First-principles data

| crystal | symmetry | system | expt. | functional | remark | result |
|---|---|---|---|---|---|---|
| HfV2P | Cmcm | (100) surface, 8.3 Å film | - | HISS | - | calculated bandgap energy 0.00 eV |
| Fe6IrRu2 | Immm | - | - | GGA-PBEsol | doubtful | average distance between Fe and its 12 nearest neighbours 2.537 angstrom |
| HfTiAl4 | F-43m | Zn substituting for Al, 1 in 32 | - | HSE | doubtful: it includes the strain energy of another functional's geometry | energy of substitution 0.02 eV |
| V2MoRu | P4/mmm | neutral V vacancy, 32-atom cell | - | r²SCAN | - | mean density of states in a window of roughly ±0.4 eV centred on EF 0.630 states/eV per atom |
| AlCoNb | I4mm | - | - | HSE | - | mean density of states in a window of roughly ±0.4 eV centred on EF 0.341 states/eV per atom; degree of spin polarisation around EF -9.65 %; maximum local spin moment 1.728 μ_B |
| tetragonal GeP | I4mm | (110) slab, film thickness 12.5 Å | - | r²SCAN | - | ⟨dNN⟩ 2.380 angstrom; slab thickness between the outermost nuclei 10.04 angstrom; shortest interatomic distance d_min 2.365 angstrom |
| Cd2HgSTe2 | I-4m2 | Sb replacing S (Sb_S), site fraction 1/5 | - | r²SCAN+D4 | - | total spin magnetic moment of the cell 0.978 μ_B; maximum local spin moment 0.284 μ_B |
| Ga5Al3As2Sb6 | Pm | C substituting for As (next to 2 Al and 2 Ga), 1 in 4 | - | vdW-DF2 | - | energy of substitution 2.44 eV |
| Al2Ir2NiZnZr3 | Amm2 | (010) slab, film thickness 6.1 Å | - | r²SCAN | - | ⟨dNN⟩ 2.566 angstrom; slab thickness between the outermost nuclei 4.519 angstrom; shortest interatomic distance d_min 2.453 angstrom |
| Ta2WRu9 | P4/mmm | neutral W-on-Ru antisite (site 1 of 4), 48-atom cell | - | r²SCAN | - | mean density of states in a window of roughly ±0.4 eV centred on EF 0.978 states/eV per atom |
| Y2LuScO6 | P21/c | (010) surface, 5.5 Å film | - | HSE | - | calculated minimum vertical band gap 4.534 eV |
| Se2Ti3 | I4/mmm | - | - | DFT-LDA | - | mean density of states in a window of roughly ±0.2 eV centred on EF 0.480 states/eV per atom |
| Al2BiSbO8 | Cmmm | neutral Al vacancy, 24-atom cell, from the pure elements | - | GGA-PBEsol | - | E_f 13.07 eV |
| PNO | Cc | S substituting for O, 1 in 12 | - | r²SCAN | - | lattice parameter a 6.620 angstrom; b 6.620 angstrom; lattice parameter c 4.726 angstrom; ⟨d⟩ from the doped site to its 2 NNs 2.052 angstrom; volume change per atom 2.854 % |
| Pt3Te8 | R-3 | neutral H at an interstitial site (H_i), 33 atoms per supercell | - | GGA-PBEsol | - | mean density of states in a window of roughly ±0.4 eV centred on EF 0.481 states/eV per atom |
| Hg3SeTe2 | P3m1 | I replacing Te (I_Te) (site 3 of 4), site fraction 1/16 | - | PET-OMat-S (machine-learned potential) | - | energy of substitution -0.38 eV |
| Al4IrNiRu4 | P4mm | (110) slab, film thickness 6.2 Å | - | HSE | - | work function Φ 4.96 eV |
| Cd7SeTe7Zn | Cm | P replacing Te (P_Te) (site 3 of 7), site fraction 1/21 | - | HSE | - | calculated largest spacing between adjacent energy levels near the Fermi level 1.188 eV; calculated gap between the highest occupied and lowest unoccupied levels 0.000 eV |
| GaNiRh2Sc4 | R-3m | (10-10) slab, film thickness 5.2 Å | - | GGA-PBEsol | - | mean density of states in a window of roughly ±0.2 eV centred on EF 0.816 states/eV per atom |
| NbV2C | Cmcm | (010) surface, 8.8 Å film | - | optB88-vdW | doubtful: it includes the strain energy of another functional's geometry | surface formation energy 2.96 J/m^2 |
| B2MoSc | Amm2 | - | - | GGA-PBEsol | - | minimum optical phonon frequency ω_min at the Γ point (imaginary modes negative) 263.0 cm^-1 |
| S5Se2TeZn8 | P3m1 | - | - | r²SCAN | - | lattice parameter a 3.922 angstrom; lattice parameter c 25.68 angstrom |
| BiLa14Mg | P4/mmm | neutral native La interstitial (La_i), 32-atom simulation cell, with respect to the elemental phases | - | DFT-LDA | doubtful: it includes the strain energy of another functional's geometry | E_f 0.35 eV |
| NpS | Fm-3m | - | a = 5.527 Å | GGA-PBEsol | - | lattice parameter a 5.416 angstrom; density ρ 11.25 g/cm³; ⟨dNN⟩ 2.708 angstrom; average distance between S and its 6 nearest neighbours 2.708 angstrom |